sulfur-doped P6₃mc AlN with 1.39% substitution on the nitrogen sublattice (6.7×10²⁰ dopant atoms/cm³), periodic array of neutral dopants, at the undoped r2SCAN lattice, site symmetry m, no spin-orbit coupling by r²SCAN (remark: not checked against measurements; one dopant per cell can't show mixed charge states) => free carriers per dopant in the host bands 0.00
InP (F-43m) with Ga on 6.25% of the In sites (1.2×10²¹ cm⁻³), periodic array of neutral dopants, at the undoped r2SCAN+rVV10 lattice, no spin-orbit coupling by r²SCAN (remark: not checked against measurements) => free carriers per dopant in the host bands 0.00
titanium-doped InP (F-43m) with a dopant concentration of 6.1×10²⁰ atoms/cm³ (3.12% of the indium replaced), periodic array of neutral dopants, at the undoped r2SCAN+rVV10 lattice, site symmetry -42m, no spin-orbit coupling by LAK on r2SCAN geometries (remark: not checked against measurements; another form is close in energy, and other methods may prefer it; one dopant per cell can't show mixed charge states) => free carriers per dopant in the host bands 0.00
cubic ZnS (F-43m) with In on 1.56% of the Zn sites (4.0×10²⁰ cm⁻³), periodic array of neutral dopants, at the undoped r2SCAN lattice, no spin-orbit coupling by TASK on r2SCAN geometries (remark: not checked against measurements; one dopant per cell can't show mixed charge states) => free carriers per dopant in the host bands 0.00
Ti-doped Si (Fd-3m, 7.7×10²⁰ cm⁻³, 1.56 at.% substitutional Ti), periodic array of neutral dopants, at the undoped r2SCAN lattice, no spin-orbit coupling by TASK on r2SCAN geometries (remark: not checked against measurements) => free carriers per dopant in the host bands 0.00
substitutionally Ti-doped Zn2SnO4 (P4122) (12.5% of Sn sites, 1.5×10²¹ cm⁻³), periodic array of neutral dopants, at the undoped r2SCAN lattice, no spin-orbit coupling by HSE06 on r2SCAN geometries (remark: not checked against measurements) => free carriers per dopant in the host bands 0.00, computed band gap Eg of the undoped host 3.226 eV
γ-InSe (R3m) with Ge on 3.12% of the In sites (5.3×10²⁰ cm⁻³), bulk layered crystal, periodic array of neutral dopants, site beside 3 Se and 1 In (in its layer's upper half, along z), at the undoped r2SCAN+rVV10 lattice, site symmetry 3m, no spin-orbit coupling by LAK on r2SCAN+rVV10 geometries (remark: not checked against measurements; another form is close in energy, and other methods may prefer it; one dopant per cell can't show mixed charge states) => free carriers per dopant in the host bands 0.00
rutile GeO2 (P42/mnm) with Nb on 2.08% of the Ge sites (7.5×10²⁰ cm⁻³), periodic array of neutral dopants, at the undoped r2SCAN lattice, no spin-orbit coupling by TASK on r2SCAN geometries (remark: not checked against measurements; one dopant per cell can't show mixed charge states) => free carriers per dopant in the host bands 0.00